compound & space group & system & experiment & theory & remark & calculated smallest direct gap [eV] \\
\hline
Ba1 Ni1 O2 & #63 & - & - & TPSSh & - & 1.787 \\
barium zinc oxide Ba$_2$ZnO$_3$ & Pnma & fixed Sr$_2$ZnO$_3$ cell & - & hybrid DFT (HSE06) & - & 4.397 \\
MgZn$_7$S$_5$Se$_3$ & P3m1 & - & - & hybrid DFT (HSE06) & - & 2.687 \\
Al$_4$PAsSb$_2$ & Amm2 & fixed Ga$_4$PAsSb$_2$ cell & - & r²SCANh & - & 1.447 \\
calcium gallium oxide Ca$_3$Ga$_2$O$_6$ & I4/mmm & at a pressure of 6 GPa & - & hybrid DFT (HSE06) & - & 4.410 \\
HfTeH$_2$ & I4mm & - & - & TASK & - & 2.459 \\
intermetallic MgTiRhTl & F-43m & - & - & DFT (LDA) & - & 1.007 \\
potassium yttrium telluride KYTe$_2$ & R3m & - & - & DFT (PBEsol) & - & 1.898 \\
gallium arsenide GaAs & - & +2% biaxial (110) strain at constant perpendicular cell length & unstrained GaAs (F-43m): band gap = 1.42 eV (300 K) & DFT (r2SCAN) & - & 0.528 \\
HgCd4Se2Te3 & R3m & on the lattice of HgZn4Se2Te3 & - & HISS & - & 1.352 \\
S & C2/m & - & - & DD-PBE0 & - & 2.078 \\
ZnPbSn2P3Sb & P1 & -1% biaxial strain in the (100) plane & - & mBJ & - & 1.036 \\
sodium selenide NaSe & R3m & fixed NaS cell & - & hybrid DFT (HSE06) & - & 1.323 \\
Ga2S3 & Pbcn & - & Ga2S3 (Cc): band gap = 3.4 eV & hybrid DFT (HSE06) & - & 1.793 \\
gallium aluminum phosphide Ga$_2$AlP$_3$ & C222$_1$ & - & - & GW (G₀W₀@r²SCAN) & - & 2.322 \\
TlCdPCl$_6$ & P312 & - & - & hybrid DFT (HSE06) & - & 3.576 \\
Rb2PdS2 & Immm & +1% uniaxial strain along [100] & - & hybrid DFT (HSE06) & - & 2.761 \\
PbCd$_3$SSe$_3$ & Pmm2 & - & - & DFT (LDA) & - & 1.336 \\
PF$_3$ & Ama2 & at a pressure of 2 GPa & - & HSE06+D3(BJ) & - & 7.404 \\
silver rhodium telluride AgRhTe$_2$ & R-3m & - & - & HSE12s & doubtful & 1.485 \\
wurtzite CdS & P63mc & +1% uniaxial strain along [0001] & unstrained CdS (P63mc): band gap = 2.4 eV (bulk) & optB88-vdW & - & 0.956 \\
In$_4$Se$_3$S & R3m & uniaxially strained by +0.5% along [11-20] & - & TM & - & 0.704 \\
Sn$_2$Cd$_2$SSe$_3$ & R3m & fixed Sn$_2$Ge$_2$SSe$_3$ cell & - & TASK & - & 1.318 \\
gold indium sulfide AuInS$_2$ & R-3m & uniaxially strained by -1% along [0001] & - & ωB97X & - & 6.643 \\